Relaxed structures from a DFT study of CH3 adsorbed on Al/Ir-terminated IrAl(110) precovered with 9.8 F per nm²

They can include metastable forms and reference structures, such as a clean host or a free molecule. Learned potentials proposed many of the starting structures, and made any amorphous part.

A slab (Al32CF10H3Ir32), relaxed in rev-vdW-DF2 with the first 32 atoms held:
78
Lattice="10.4141 0 0 -3.4714 9.8185 0 0 0 22.5" pbc="T T F"
Ir 0.868 1.227 6
Al 3.471 1.227 6
Ir 6.075 1.227 6
Al 8.678 1.227 6
Al 0 3.682 6
Ir 2.603 3.682 6
Al 5.207 3.682 6
Ir 7.81 3.682 6
Ir -0.868 6.136 6
Al 1.736 6.136 6
Ir 4.339 6.136 6
Al 6.943 6.136 6
Al -1.736 8.591 6
Ir 0.868 8.591 6
Al 3.471 8.591 6
Ir 6.075 8.591 6
Al 0 0 8.126
Ir 2.603 0 8.126
Al 5.207 0 8.126
Ir 7.81 0 8.126
Ir -0.868 2.455 8.126
Al 1.736 2.455 8.126
Ir 4.339 2.455 8.126
Al 6.943 2.455 8.126
Al -1.736 4.909 8.126
Ir 0.868 4.909 8.126
Al 3.471 4.909 8.126
Ir 6.075 4.909 8.126
Ir -2.603 7.364 8.126
Al 0 7.364 8.126
Ir 2.603 7.364 8.126
Al 5.207 7.364 8.126
Ir 0.826 1.239 10.207
Al 3.446 1.236 10.231
Ir 6.038 1.226 10.227
Al 8.666 1.226 10.222
Al -0.009 3.686 10.191
Ir 2.592 3.695 10.195
Al 5.21 3.669 10.242
Ir 7.801 3.682 10.188
Ir -0.825 6.133 10.225
Ir 4.34 6.146 10.162
Al -1.732 8.585 10.197
Al 3.486 8.584 10.235
Ir 6.089 8.573 10.245
Al 1.756 6.142 10.3
Al 6.974 6.11 10.289
Ir 0.897 8.574 10.273
Ir 9.453 2.572 12.125
Ir 2.443 0.107 12.159
Ir 7.675 0.126 12.169
Ir 4.124 2.521 12.217
Ir 0.83 4.794 12.191
Ir -2.59 7.455 12.187
Ir 6.04 4.895 12.251
Al 3.485 4.929 12.41
Ir 2.775 7.351 12.354
Al 5.306 7.375 12.5
Al 10.364 0.128 12.606
Al 0.213 7.324 12.553
Al 1.718 9.755 12.642
Al 6.734 2.415 12.865
F -1.061 6.865 13.688
F 0.429 8.925 13.718
F -1.166 4.278 13.778
F 5.804 8.836 13.754
F 5.339 1.31 13.879
Al 2.014 1.979 13.868
F 0.238 1.365 14.026
F 1.563 3.681 13.996
Al 7.587 4.686 14.191
C 2.775 7.457 14.536
F 7.246 2.914 14.565
H 3.614 6.883 14.949
H 2.878 8.489 14.899
H 1.849 7.039 14.953
F 2.71 1.531 15.311
F 7.419 5.594 15.568

A slab (Al32CF10H3Ir32), relaxed in rev-vdW-DF2 with the first 32 atoms held:
78
Lattice="10.4141 0 0 -3.4714 9.8185 0 0 0 22.5" pbc="T T F"
Ir 0.868 1.227 6
Al 3.471 1.227 6
Ir 6.075 1.227 6
Al 8.678 1.227 6
Al 0 3.682 6
Ir 2.603 3.682 6
Al 5.207 3.682 6
Ir 7.81 3.682 6
Ir -0.868 6.136 6
Al 1.736 6.136 6
Ir 4.339 6.136 6
Al 6.943 6.136 6
Al -1.736 8.591 6
Ir 0.868 8.591 6
Al 3.471 8.591 6
Ir 6.075 8.591 6
Al 0 0 8.126
Ir 2.603 0 8.126
Al 5.207 0 8.126
Ir 7.81 0 8.126
Ir -0.868 2.455 8.126
Al 1.736 2.455 8.126
Ir 4.339 2.455 8.126
Al 6.943 2.455 8.126
Al -1.736 4.909 8.126
Ir 0.868 4.909 8.126
Al 3.471 4.909 8.126
Ir 6.075 4.909 8.126
Ir -2.603 7.364 8.126
Al 0 7.364 8.126
Ir 2.603 7.364 8.126
Al 5.207 7.364 8.126
Ir 0.827 1.238 10.206
Al 3.446 1.236 10.231
Ir 6.038 1.225 10.229
Al 8.665 1.227 10.222
Al -0.009 3.685 10.191
Ir 2.592 3.695 10.195
Al 5.211 3.669 10.242
Ir 7.801 3.682 10.188
Ir -0.825 6.133 10.224
Ir 4.341 6.146 10.163
Al -1.732 8.585 10.197
Al 3.486 8.585 10.235
Ir 6.088 8.573 10.245
Al 1.755 6.141 10.299
Al 6.974 6.11 10.291
Ir 0.896 8.573 10.272
Ir 9.453 2.57 12.125
Ir 2.443 0.108 12.159
Ir 7.675 0.125 12.17
Ir 4.125 2.522 12.217
Ir 0.828 4.794 12.191
Ir -2.592 7.459 12.189
Ir 6.04 4.895 12.253
Al 3.484 4.929 12.408
Ir 2.772 7.351 12.352
Al 0.212 7.323 12.549
Al 5.305 7.374 12.508
Al 10.364 0.125 12.604
Al 1.716 9.757 12.639
Al 6.733 2.415 12.871
F -1.061 6.87 13.69
F 0.431 8.931 13.716
F -1.163 4.283 13.777
F 5.791 8.838 13.755
F 5.347 1.313 13.878
Al 2.016 1.98 13.867
F 0.24 1.362 14.025
F 1.561 3.68 13.995
Al 7.59 4.69 14.191
C 2.771 7.458 14.535
F 7.252 2.918 14.568
H 3.559 6.818 14.949
H 2.955 8.482 14.892
H 1.815 7.114 14.951
F 2.711 1.535 15.312
F 7.421 5.601 15.565

A slab (Al32CF10H3Ir32), relaxed in rev-vdW-DF2 with the first 32 atoms held:
78
Lattice="10.4141 0 0 -3.4714 9.8185 0 0 0 22.5" pbc="T T F"
Ir 0.868 1.227 6
Al 3.471 1.227 6
Ir 6.075 1.227 6
Al 8.678 1.227 6
Al 0 3.682 6
Ir 2.603 3.682 6
Al 5.207 3.682 6
Ir 7.81 3.682 6
Ir -0.868 6.136 6
Al 1.736 6.136 6
Ir 4.339 6.136 6
Al 6.943 6.136 6
Al -1.736 8.591 6
Ir 0.868 8.591 6
Al 3.471 8.591 6
Ir 6.075 8.591 6
Al 0 0 8.126
Ir 2.603 0 8.126
Al 5.207 0 8.126
Ir 7.81 0 8.126
Ir -0.868 2.455 8.126
Al 1.736 2.455 8.126
Ir 4.339 2.455 8.126
Al 6.943 2.455 8.126
Al -1.736 4.909 8.126
Ir 0.868 4.909 8.126
Al 3.471 4.909 8.126
Ir 6.075 4.909 8.126
Ir -2.603 7.364 8.126
Al 0 7.364 8.126
Ir 2.603 7.364 8.126
Al 5.207 7.364 8.126
Ir 0.826 1.239 10.207
Al 3.447 1.235 10.231
Ir 6.038 1.226 10.228
Al 8.665 1.227 10.222
Al -0.008 3.685 10.191
Ir 2.593 3.695 10.195
Al 5.211 3.669 10.242
Ir 7.801 3.682 10.188
Ir -0.824 6.133 10.224
Ir 4.34 6.146 10.162
Al -1.732 8.584 10.197
Al 3.486 8.585 10.235
Ir 6.089 8.573 10.245
Al 1.755 6.141 10.299
Al 6.974 6.109 10.29
Ir 0.897 8.574 10.271
Ir 9.453 2.571 12.125
Ir 2.443 0.107 12.158
Ir 7.673 0.126 12.169
Ir 4.124 2.522 12.217
Ir 0.83 4.794 12.191
Ir -2.593 7.457 12.188
Ir 6.04 4.897 12.253
Al 3.485 4.929 12.409
Ir 2.773 7.352 12.353
Al 5.304 7.376 12.504
Al 10.364 0.126 12.605
Al 0.21 7.322 12.55
Al 1.716 9.754 12.643
Al 6.731 2.415 12.867
F -1.063 6.863 13.688
F 0.428 8.923 13.717
F -1.169 4.276 13.777
F 5.793 8.839 13.755
F 5.338 1.307 13.88
Al 2.015 1.979 13.869
F 0.237 1.364 14.025
F 1.56 3.68 13.996
Al 7.584 4.685 14.195
C 2.777 7.456 14.535
F 7.243 2.912 14.567
H 3.618 6.885 14.949
H 1.853 7.031 14.947
H 2.873 8.488 14.901
F 2.708 1.531 15.313
F 7.419 5.593 15.572

A slab (Al32CF10H3Ir32), relaxed in rev-vdW-DF2 with the first 32 atoms held:
78
Lattice="10.4141 0 0 -3.4714 9.8185 0 0 0 22.5" pbc="T T F"
Ir 0.868 1.227 6
Al 3.471 1.227 6
Ir 6.075 1.227 6
Al 8.678 1.227 6
Al 0 3.682 6
Ir 2.603 3.682 6
Al 5.207 3.682 6
Ir 7.81 3.682 6
Ir -0.868 6.136 6
Al 1.736 6.136 6
Ir 4.339 6.136 6
Al 6.943 6.136 6
Al -1.736 8.591 6
Ir 0.868 8.591 6
Al 3.471 8.591 6
Ir 6.075 8.591 6
Al 0 0 8.126
Ir 2.603 0 8.126
Al 5.207 0 8.126
Ir 7.81 0 8.126
Ir -0.868 2.455 8.126
Al 1.736 2.455 8.126
Ir 4.339 2.455 8.126
Al 6.943 2.455 8.126
Al -1.736 4.909 8.126
Ir 0.868 4.909 8.126
Al 3.471 4.909 8.126
Ir 6.075 4.909 8.126
Ir -2.603 7.364 8.126
Al 0 7.364 8.126
Ir 2.603 7.364 8.126
Al 5.207 7.364 8.126
Ir -0.875 6.135 10.134
Al 3.497 1.242 10.232
Al 8.694 1.232 10.23
Ir 6.069 1.266 10.211
Ir 2.566 3.704 10.234
Ir 7.799 3.668 10.184
Ir 4.355 6.144 10.226
Al 6.933 6.119 10.239
Al 1.76 6.152 10.224
Al -1.719 8.601 10.217
Ir 0.846 8.64 10.198
Al 3.444 8.596 10.214
Ir 0.865 1.213 10.253
Al -0.004 3.673 10.266
Al 5.178 3.71 10.29
Ir 6.076 8.581 10.261
Ir -2.433 7.282 12.137
Ir 7.655 0.026 12.173
Ir 2.571 0.08 12.158
Ir 9.393 2.533 12.23
Ir 4.143 2.579 12.226
Ir 0.631 5.195 12.158
Ir 2.362 7.551 12.188
Ir 6.107 4.929 12.332
Al 6.829 2.404 12.516
Al 6.765 9.735 12.52
Al 8.574 4.866 12.566
Al 5.008 7.181 12.575
Al 1.756 2.903 12.749
Al -0.009 7.569 13.165
F 5.702 8.43 13.7
Al 3.975 4.619 13.837
Al 2.28 9.657 13.848
F 0.926 0.026 13.858
F 0.521 2.451 13.915
F 2.122 4.478 13.884
F 3.817 6.479 13.908
F 5.653 1.7 13.953
F 0.488 9.425 13.978
C 7.05 4.855 14.366
H 8.161 4.836 14.549
F -0.468 7.037 14.701
H 6.688 3.982 14.923
H 6.736 5.764 14.896
F 2.909 9.191 15.313
F 4.337 4.166 15.399

A slab (Al32F10Ir32), relaxed in rev-vdW-DF2 with the first 32 atoms held:
74
Lattice="10.4141 0 0 -3.4714 9.8185 0 0 0 22.5" pbc="T T F"
Ir 0.868 1.227 6
Al 3.471 1.227 6
Ir 6.075 1.227 6
Al 8.678 1.227 6
Al 0 3.682 6
Ir 2.603 3.682 6
Al 5.207 3.682 6
Ir 7.81 3.682 6
Ir -0.868 6.136 6
Al 1.736 6.136 6
Ir 4.339 6.136 6
Al 6.943 6.136 6
Al -1.736 8.591 6
Ir 0.868 8.591 6
Al 3.471 8.591 6
Ir 6.075 8.591 6
Al 0 0 8.126
Ir 2.603 0 8.126
Al 5.207 0 8.126
Ir 7.81 0 8.126
Ir -0.868 2.455 8.126
Al 1.736 2.455 8.126
Ir 4.339 2.455 8.126
Al 6.943 2.455 8.126
Al -1.736 4.909 8.126
Ir 0.868 4.909 8.126
Al 3.471 4.909 8.126
Ir 6.075 4.909 8.126
Ir -2.603 7.364 8.126
Al 0 7.364 8.126
Ir 2.603 7.364 8.126
Al 5.207 7.364 8.126
Ir -0.87 6.133 10.145
Al 3.494 1.236 10.239
Al 8.688 1.235 10.241
Ir 6.071 1.264 10.212
Ir 2.571 3.703 10.229
Al 5.174 3.7 10.242
Ir 7.815 3.659 10.175
Al 6.94 6.126 10.226
Al 1.758 6.155 10.215
Ir 4.337 6.164 10.226
Al -1.729 8.596 10.228
Ir 0.84 8.636 10.202
Al 3.441 8.604 10.212
Ir 0.853 1.223 10.262
Al 0 3.673 10.268
Ir 6.075 8.586 10.264
Ir 7.652 0.021 12.179
Ir 2.555 0.076 12.163
Ir 4.174 2.588 12.215
Ir 6.093 4.844 12.223
Ir 0.689 5.174 12.156
Ir -2.458 7.271 12.168
Ir 2.381 7.542 12.18
Ir 9.401 2.537 12.255
Al 8.613 4.896 12.478
Al 6.758 9.735 12.534
Al 6.833 2.377 12.583
Al 5.101 7.154 12.574
Al 1.792 2.885 12.765
Al 0.004 7.566 13.153
F 5.68 8.465 13.703
F 0.916 0.033 13.874
F 0.539 2.464 13.921
F 2.202 4.456 13.912
Al 4.042 4.614 13.852
F 3.89 6.474 13.879
Al 2.274 9.624 13.853
F 5.619 1.658 13.968
F 0.473 9.388 13.97
F -0.34 6.947 14.681
F 2.896 9.132 15.311
F 4.547 4.204 15.38
